Calculated properties

At the DFT-PBEsol level, CrIr2Zn (P4/mmm) shows a single-crystal elastic constant C13 of 197.4 GPa, a single-crystal elastic constant C33 of 348.8 GPa, a single-crystal elastic constant C44 of 142.9 GPa, a polycrystalline Poisson's ratio ν (Hill average) of 0.287, an aggregate compressional wave velocity V_P of 5.323 km/s and a S-wave velocity of the polycrystalline material of 2.911 km/s. At the DFT (LDA) level, LiZnBN2 (I-4m2) shows a single-crystal elastic constant C13 of 93.04 GPa, a single-crystal elastic constant C33 of 250.8 GPa, a single-crystal elastic constant C44 of 7.36 GPa, a polycrystalline Poisson's ratio ν (Hill average) of 0.397, an aggregate compressional wave velocity V_P of 6.612 km/s and a S-wave velocity of the polycrystalline material of 2.729 km/s. According to DFT-r2SCAN, ordered Ga0.2Al0.8Sb (I-4m2) has a single-crystal elastic constant C13 of 40.17 GPa, a single-crystal elastic constant C33 of 86.41 GPa, a single-crystal elastic constant C44 of 41.57 GPa, a polycrystalline Poisson's ratio ν (Hill average) of 0.253, a Vickers hardness (empirical model) of 4.978 GPa and an aggregate compressional wave velocity V_P of 4.736 km/s. At the DFT-PBEsol level, Fe6CGe2 (P-62m) shows a single-crystal elastic constant C13 of 170.1 GPa, a single-crystal elastic constant C33 of 282.4 GPa, a single-crystal elastic constant C44 of 133.6 GPa, a highest spin moment of any atom of 2.192 Bohr magnetons, a polycrystalline Poisson's ratio ν (Hill average) of 0.338 and an aggregate compressional wave velocity V_P of 6.209 km/s. At the HSE12s level, Ni2IrTa (P4/mmm) shows a single-crystal elastic constant C13 of 204.8 GPa, a single-crystal elastic constant C33 of 378.1 GPa, a single-crystal elastic constant C44 of 160.7 GPa, a polycrystalline Poisson's ratio ν (Hill average) of 0.306, an aggregate compressional wave velocity V_P of 5.295 km/s and a S-wave velocity of the polycrystalline material of 2.801 km/s. At the DFT-PBEsol level, TlGaFe6 (P4/mmm) shows a single-crystal elastic constant C13 of 159.1 GPa, a single-crystal elastic constant C33 of 214.7 GPa, a single-crystal elastic constant C44 of 119.6 GPa, a highest spin moment of any atom of 2.463 Bohr magnetons and a polycrystalline Poisson's ratio ν (Hill average) of 0.325. According to DFT-r2SCAN, Pd3Bi (I4/mmm) has a single-crystal elastic constant C13 of 126.2 GPa, a single-crystal elastic constant C33 of 172.4 GPa, a single-crystal elastic constant C44 of 35.30 GPa, a polycrystalline Poisson's ratio ν (Hill average) of 0.406, an aggregate compressional wave velocity V_P of 3.728 km/s and a S-wave velocity of the polycrystalline material of 1.481 km/s. According to DFT-r2SCAN, Lu6TeO12 (R-3) (using the Bi6TeO12 cell parameters) has a single-crystal elastic constant C13 of 47.27 GPa, a single-crystal elastic constant C33 of 189.4 GPa, a single-crystal elastic constant C44 of 68.03 GPa, a polycrystalline Poisson's ratio ν (Hill average) of 0.198, an aggregate compressional wave velocity V_P of 4.027 km/s and a S-wave velocity of the polycrystalline material of 2.472 km/s. At the SOGGA level, AlCuZr2 (P4/mmm) shows a single-crystal elastic constant C13 of 102.6 GPa, a single-crystal elastic constant C33 of 174.6 GPa, a single-crystal elastic constant C44 of 82.42 GPa, a polycrystalline Poisson's ratio ν (Hill average) of 0.301, an aggregate compressional wave velocity V_P of 5.465 km/s and a S-wave velocity of the polycrystalline material of 2.917 km/s. At the DFT-r2SCAN level, NbNi2Al (P4/mmm) (on the lattice of NbPd2Al) shows a single-crystal elastic constant C13 of 62.17 GPa, a single-crystal elastic constant C33 of 115.2 GPa, a single-crystal elastic constant C44 of 72.65 GPa, a polycrystalline Poisson's ratio ν (Hill average) of 0.256, an aggregate compressional wave velocity V_P of 4.869 km/s and a S-wave velocity of the polycrystalline material of 2.790 km/s. At the DFT-PBEsol level, MgRhCo2C (P4/mmm) shows a single-crystal elastic constant C13 of 110.7 GPa, a single-crystal elastic constant C33 of 459.3 GPa, a single-crystal elastic constant C44 of 93.00 GPa, a highest spin moment of any atom of 0.509 Bohr magnetons, a polycrystalline Poisson's ratio ν (Hill average) of 0.272 and an aggregate compressional wave velocity V_P of 7.025 km/s. According to DFT-PBEsol, Ru2Co3 (P4/mmm) has a single-crystal elastic constant C13 of 210.0 GPa, a single-crystal elastic constant C33 of 409.7 GPa, a single-crystal elastic constant C44 of 221.7 GPa, a highest spin moment of any atom of 1.702 Bohr magnetons, a polycrystalline Poisson's ratio ν (Hill average) of 0.255 and an aggregate compressional wave velocity V_P of 6.733 km/s. According to DFT-r2SCAN, Au3V (P63/mmc) (remark: not the ground state) has a single-crystal elastic constant C13 of 107.6 GPa, a single-crystal elastic constant C33 of 214.3 GPa, a single-crystal elastic constant C44 of 32.84 GPa, a highest spin moment of any atom of 2.688 Bohr magnetons, a polycrystalline Poisson's ratio ν (Hill average) of 0.406 and an aggregate compressional wave velocity V_P of 3.369 km/s. According to HISS, ZnPtY2 (P4/mmm) has a single-crystal elastic constant C13 of 59.18 GPa, a single-crystal elastic constant C33 of 133.6 GPa, a single-crystal elastic constant C44 of 41.81 GPa, a polycrystalline Poisson's ratio ν (Hill average) of 0.287, an aggregate compressional wave velocity V_P of 4.180 km/s and a S-wave velocity of the polycrystalline material of 2.285 km/s. At the DFT-PBEsol level, Lu3Co2Zn (P4/mmm) (on the lattice of Y3Co2Zn) shows a single-crystal elastic constant C13 of 37.17 GPa, a single-crystal elastic constant C33 of 111.9 GPa, a single-crystal elastic constant C44 of 39.43 GPa, a highest spin moment of any atom of 0.597 Bohr magnetons, a polycrystalline Poisson's ratio ν (Hill average) of 0.233 and an aggregate compressional wave velocity V_P of 3.451 km/s. At the DFT-PBEsol level, Mg3WO6 (R3) shows a single-crystal elastic constant C13 of 85.65 GPa, a single-crystal elastic constant C33 of 258.3 GPa, a single-crystal elastic constant C44 of 75.63 GPa, a polycrystalline Poisson's ratio ν (Hill average) of 0.276, an aggregate compressional wave velocity V_P of 6.855 km/s and a S-wave velocity of the polycrystalline material of 3.813 km/s. According to DFT-r2SCAN, NiCo8 (I4/mmm) has a single-crystal elastic constant C13 of 172.5 GPa, a single-crystal elastic constant C33 of 285.4 GPa, a single-crystal elastic constant C44 of 155.0 GPa, a highest spin moment of any atom of 1.934 Bohr magnetons, a polycrystalline Poisson's ratio ν (Hill average) of 0.287 and an aggregate compressional wave velocity V_P of 6.152 km/s. According to SOGGA, Lu2Ba2O5 (P4/mmm) has a single-crystal elastic constant C13 of 62.62 GPa, a single-crystal elastic constant C33 of 129.9 GPa, a single-crystal elastic constant C44 of 39.41 GPa and a polycrystalline Poisson's ratio ν (Hill average) of 0.382. According to DFT-r2SCAN, MnCo5Ga4 (P4/mmm) (remark: doubtful: the cell isn't fully relaxed) has a single-crystal elastic constant C13 of 139.8 GPa, a single-crystal elastic constant C33 of 283.7 GPa, a single-crystal elastic constant C44 of 125.6 GPa, a highest spin moment of any atom of 3.345 Bohr magnetons, a polycrystalline Poisson's ratio ν (Hill average) of 0.282 and an aggregate compressional wave velocity V_P of 5.796 km/s. According to DFT-PBEsol, MoVCrN3 (P3m1) (remark: doubtful) has a single-crystal elastic constant C13 of 232.6 GPa, a single-crystal elastic constant C33 of 450.1 GPa, a single-crystal elastic constant C44 of 154.6 GPa, a highest spin moment of any atom of 1.768 Bohr magnetons, a polycrystalline Poisson's ratio ν (Hill average) of 0.303 and an aggregate compressional wave velocity V_P of 8.216 km/s. According to DFT-PBEsol, NiPtHf2Ge2 (R3m) (using the Ti2PtNiGe2 cell parameters) has a single-crystal elastic constant C13 of 174.8 GPa, a single-crystal elastic constant C33 of 378.9 GPa, a single-crystal elastic constant C44 of 91.38 GPa, a polycrystalline Poisson's ratio ν (Hill average) of 0.333, an aggregate compressional wave velocity V_P of 5.255 km/s and a S-wave velocity of the polycrystalline material of 2.628 km/s. At the DFT-r2SCAN level, Sr2CdH6 (P-3m1) shows a single-crystal elastic constant C13 of 27.60 GPa, a single-crystal elastic constant C33 of 91.26 GPa, a single-crystal elastic constant C44 of 39.11 GPa, a polycrystalline Poisson's ratio ν (Hill average) of 0.218, an aggregate compressional wave velocity V_P of 4.675 km/s and a S-wave velocity of the polycrystalline material of 2.808 km/s. According to r2SCAN+D3(BJ), TaTe2 (R3m) (6 GPa) has a single-crystal elastic constant C13 of 34.60 GPa, a single-crystal elastic constant C33 of 127.7 GPa, a single-crystal elastic constant C44 of 33.69 GPa and a polycrystalline Poisson's ratio ν (Hill average) of 0.259. According to r2SCAN+D3(BJ), TiAg2Cl6 (R-3) has a single-crystal elastic constant C13 of 17.93 GPa, a single-crystal elastic constant C33 of 42.78 GPa, a single-crystal elastic constant C44 of 8.78 GPa, a polycrystalline Poisson's ratio ν (Hill average) of 0.357, an aggregate compressional wave velocity V_P of 3.131 km/s and a S-wave velocity of the polycrystalline material of 1.476 km/s.